First-principles data

K2CuCoH6 (space group P-3m1), (11-20) surface, 8.3 Å film; HSE06 hybrid DFT; ionization energy: 4.10 eV